Crystal	System	Method	Result
gas-phase ligand-exchange TS for Al(CH3)2Cl + BBr3 → Al(CH3)BrCl + BBr2CH3	on the singlet potential energy surface	ωB97X-D3(BJ)	Al-C distance (breaking bond) 1.99 Å; Al-C Mayer bond order (breaking bond) 0.90; B-Br distance (breaking bond) 1.98 Å; B-Br Mayer bond order (breaking bond) 1.05; Al-Br distance (forming bond) 2.57 Å; Al-Br Mayer bond order (forming bond) 0.41
reactant-side complex (gas-phase ligand exchange, InH(CH3)2 + AlH3 → InH2(CH3) + AlH2(CH3))	spin singlet	ωB97X-D3(BJ)	Al-C distance (bond that the reaction forms) 4.05 Å; Al-C Mayer bond order (bond that the reaction forms) 0.00
pre-reaction complex of the gas-phase protolysis Al(C2H5)2I + HI → Al(C2H5)I2 + C2H6	spin singlet	ωB97X-D3(BJ)	Al-C distance (bond that the reaction breaks) 1.95 Å; Al-C Mayer bond order (bond that the reaction breaks) 1.06; H-I distance (bond that the reaction breaks) 1.61 Å; H-I Mayer bond order (bond that the reaction breaks) 0.96; Al-I distance (bond that the reaction forms) 2.91 Å; Al-I Mayer bond order (bond that the reaction forms) 0.34
gas-phase conversion of Al(CH3O)(CH3)Cl to Al(CH3O)2Cl via protonolysis by CH3OH with release of CH4	-	ωB97X-D3(BJ)	Al-C distance (reacting bond in the first reactant) 1.93 Å; Al-C Mayer bond order (reacting bond in the first reactant) 1.13; Hirshfeld charge on the Al in the first reactant 0.61 e; H-O distance (reacting bond in the second reactant) 0.96 Å; H-O Mayer bond order (reacting bond in the second reactant) 0.98
pre-reaction complex of the gas-phase protolysis AlH(CH3)2 + CH3CH2OH → AlH(CH3CH2O)(CH3) + CH4	spin singlet	ωB97X-D3(BJ)	Al-C distance (bond that the reaction breaks) 1.98 Å; Al-C Mayer bond order (bond that the reaction breaks) 1.02; H-O distance (bond that the reaction breaks) 0.97 Å; H-O Mayer bond order (bond that the reaction breaks) 0.93; Al-O distance (bond that the reaction forms) 2.01 Å; Al-O Mayer bond order (bond that the reaction forms) 0.42
transition state of the gas-phase ligand exchange TaCp(CO)4 + AlH3 → TaH(CO)4 + AlH2Cp	singlet pathway, elementary step 1 of 2	ωB97X-D3(BJ)	Al-C distance (bond that the reaction forms) 2.28 Å; Al-C Mayer bond order (bond that the reaction forms) 0.49
an intermediate of the gas-phase ligand exchange Rh(MeCp)(chd) + AlCl3 → Rh(chd)Cl + Al(MeCp)Cl2	singlet, with both the old and the new bonds; chd: 1,3-cyclohexadiene	ωB97X-D3(BJ)	Al-C distance (bond that the reaction forms) 2.00 Å; Al-C Mayer bond order (bond that the reaction forms) 0.98